Calculated properties

| Formula | Symmetry | Theory | Result |
|---|---|---|---|
| BaCo3(CO3)4 | R3, No. 146 | r2SCAN+U | magnetic moment per atom 0.00 Bohr magnetons per atom |
| FeRh2Cu | Fm-3m, No. 225 | r²SCAN | shortest Fe–Rh distance 2.56 Å; shortest Rh–Cu distance 2.56 Å |
| NaLiBaGeS4 | I-4, No. 82 | r²SCAN | electron band mass 0.54 mₑ |
| Li3CuB3O7 | P-1, No. 2 | r2SCAN+U | volume per atom 9.6 Å³/atom |
| CsCe(CO3)2 | C2/c, No. 15 | r2SCAN+U | magnetization 0.075 T |
| Rb3CeY2S6 | C2/m, No. 12 | r2SCAN+rVV10 | number of electrons in occupied 4p states per Rb atom 6.0; occupied Rb 4p band center relative to the valence band maximum -11.95 eV; number of electrons in occupied 5d states per Ce atom 1.7; number of electrons in occupied 4f states per Ce atom 1.2; occupied Ce 4f band center relative to the valence band maximum -0.30 eV; number of electrons in occupied 4d states per Y atom 1.7 |
| Ni2CuGa | Fm-3m, No. 225 | r²SCAN | number of electrons in occupied 3d states per Ni atom 8.9; DOS-weighted average of E − EF over occupied Ni 3d states -1.93 eV; number of electrons in occupied 3d states per Cu atom 9.7; DOS-weighted average of E − EF over occupied Cu 3d states -3.14 eV; number of electrons in occupied 4s states per Ga atom 1.3; DOS-weighted average of E − EF over occupied Ga 4s states -7.68 eV |
| NiPdNbTe3 | P21/m, No. 11 | r2SCAN+rVV10 | imaginary dielectric function ε2 (interband only) at 3 eV 11; imaginary dielectric function ε2 (interband only) at 5 eV 7.4 |